Q: What does AM05 give for the point defect Ag_Zn in Sr₂ZnTeO₆ (space group C2/m) (1-in-4 replacement)?
A: The total spin magnetic moment of the cell is 0.999 μB and the maximum site-projected spin moment is 0.411 μB.

Q: What does r²SCAN+D3(BJ) give for the point defect Ta_Hf (site 2 of 2) in ordered Hf₀.₈Zr₀.₂S₂ (space group P3̄m1) (1-in-12 replacement) (remark: doubtful: the moment doesn't fit the electron count, so bands are partly filled on this k-mesh)?
A: The total spin magnetic moment of the cell is 0.622 μB and the maximum site-projected spin moment is 0.239 μB.

Task: estimate the r²SCAN+rVV10 result for the point defect V_W⁰ in FeWO₄Cl (space group P4/nmm) (28-atom supercell) (remark: not the ground state).
Answer: total spin magnetic moment of the cell 14 μB

Task: estimate the r²SCAN+D3(BJ) result for the point defect H_O in delafossite YCuO₂ (space group R3̄m) (1-in-14 replacement) (remark: doubtful: the moment doesn't fit the electron count, so bands are partly filled on this k-mesh).
Answer: total spin magnetic moment of the cell 0.556 μB and maximum site-projected spin moment 0.012 μB

Q: What does TM give for a neutral Cu interstitial in MnSn4Te5 (space group I4) (30-atom cell) (remark: not the ground state; doubtful: the moment doesn't fit the electron count, so bands are partly filled on this k-mesh)?
A: The total spin magnetic moment of the cell is 14.88 μB and the maximum site-projected spin moment is 4.223 μB.

Task: estimate the HSE result for the point defect V_As⁰ (site 4 of 7) in Al₆BAs₇ (space group R3m) (56-atom supercell) (remark: doubtful).
Answer: total spin magnetic moment of the cell 0.500 μB and maximum site-projected spin moment 0.053 μB

Q: What does GGA-PBEsol give for the point defect Zn_In (site 1 of 3) in In₅Al₂As₇ (space group I4̄m2) (1-in-10 replacement) (remark: doubtful)?
A: The total spin magnetic moment of the cell is 0.336 μB and the maximum site-projected spin moment is 0.042 μB.

Q: What does r²SCAN give for the point defect Si_O (next to 2 Mo and 2 Ni) in Ni₂Mo₃O₈ (space group P6₃mc) (1-in-16 replacement) (remark: doubtful)?
A: The total spin magnetic moment of the cell is 6 μB and the maximum site-projected spin moment is 1.665 μB.

Q: What does r²SCAN+D3(BJ) give for S substituting for Cl (site 1 of 2) in Rb2ReFCl5 (space group I4mm) (1 in 20)?
A: The total spin magnetic moment of the cell is 9 μB and the maximum site-projected spin moment is 1.601 μB.

Task: estimate the rVV10 result for Zn substituting for Fe (site 1 of 2) in FeCl3 (space group P1) (1 in 8).
Answer: total spin magnetic moment of the cell 4.002 μB and maximum site-projected spin moment 3.559 μB

Q: What does r²SCAN+rVV10 give for Ge substituting for V in MgCo2V2O8 (space group C2/m) (1 in 4)?
A: The total spin magnetic moment of the cell is 13 μB and the maximum site-projected spin moment is 2.825 μB.

Task: estimate the GGA-PBEsol result for the point defect Hᵢ⁰ in CsRb₂BiF₆ (space group R3) (40-atom supercell) (remark: doubtful).
Answer: total spin magnetic moment of the cell 1 μB

Task: estimate the GGA-PBEsol result for the point defect Li_Mg (site 1 of 2) in Mg₂PbMnO₆ (space group R3) (1-in-8 replacement).
Answer: total spin magnetic moment of the cell 11 μB and maximum site-projected spin moment 2.436 μB

Q: What does SOGGA give for a neutral As vacancy in UAsS (space group I4/mmm) (30-atom cell) (remark: doubtful)?
A: The total spin magnetic moment of the cell is 20.43 μB.

Task: estimate the r²SCAN result for the point defect Fe_Pd in BaPdAg₂In₄ (space group R3̄m) (1-in-4 replacement) (remark: doubtful).
Answer: total spin magnetic moment of the cell 2.536 μB

Q: What does r²SCAN+rVV10 give for C substituting for N (next to 4 Al) in ScAl3N4 (space group Amm2) (1 in 32)?
A: The total spin magnetic moment of the cell is 1 μB and the maximum site-projected spin moment is 0.457 μB.

Task: estimate the GGA-PBEsol result for N substituting for O (next to 1 Ga and 1 Nb) in Ba2GaNbO6 (space group P4/mmm) (1 in 24) (remark: doubtful: the moment doesn't fit the electron count, so bands are partly filled on this k-mesh).
Answer: total spin magnetic moment of the cell 0.778 μB and maximum site-projected spin moment 0.225 μB

Task: estimate the AM05 result for the point defect N_O (site 1 of 2) in Li₂H₄O₂BrI (space group Pmm2) (1-in-8 replacement).
Answer: total spin magnetic moment of the cell 0.999 μB and maximum site-projected spin moment 0.525 μB

Q: What does BEEF-vdW give for the point defect Oᵢ⁰ in MnAl₅ (space group P6̄2m) (36-atom supercell) (remark: doubtful: the moment doesn't fit the electron count, so bands are partly filled on this k-mesh)?
A: The total spin magnetic moment of the cell is 0.741 μB and the maximum site-projected spin moment is 1.198 μB.

Task: estimate the r²SCAN+D3(BJ) result for the point defect Cl_F (next to 1 Au) in CuAuF₅ (space group C2/c) (1-in-20 replacement).
Answer: total spin magnetic moment of the cell 4 μB and maximum site-projected spin moment 0.775 μB

Q: What does LDA (VWN) give for Cl substituting for S (site 10 of 10) in Ta3S5 (space group P1) (10% Cl) (remark: doubtful)?
A: The total spin magnetic moment of the cell is 0.000 μB and the maximum site-projected spin moment is 0.000 μB.

Q: What does DFT-LDA give for the point defect V_I⁰ (site 2 of 3) in ordered K₀.₂Na₀.₈I (space group Immm) (30-atom supercell) (remark: doubtful: the moment doesn't fit the electron count, so bands are partly filled on this k-mesh)?
A: The total spin magnetic moment of the cell is 0.889 μB and the maximum site-projected spin moment is 0.161 μB.

Q: What does HSE give for the point defect Nb_U in U₃As₄ (space group I4̄3d) (1-in-12 replacement)?
A: The total spin magnetic moment of the cell is 22.98 μB.

Q: What does r²SCAN+D3(BJ) give for the point defect V_Ga⁰ (next to 1 In and 3 Se) in InGa₂TeSe₂ (space group P3m1) (48-atom supercell) (remark: doubtful)?
A: The total spin magnetic moment of the cell is 0.931 μB.